Within DFT-PBE, gamma-MoC [P-6m2] is found to have a unit-cell parameter a of 2.912 Å, a c-axis length of 2.824 Å, a density ρ of 8.642 g/cm^3, a ⟨dNN⟩ of 2.196 Å and a shortest nearest-neighbor distance of 2.196 Å. Experiment gives it a = 2.898, c = 2.809 Å (γ, x-ray diffraction) and a density of 8.7 g/cm³ (γ, hexagonal). A substitutional Bi impurity at the Mg site (Bi(Mg)) in MgSc2Se4 [I4_1/amd] (1 in 4) was studied in DFT-PBEsol, where its unit-cell parameter a equals 7.944 Å, its c-axis length equals 11.10 Å, its mean distance between the dopant and its 4 nearest neighbours equals 2.753 Å and its change in average atomic volume equals 2.507 %.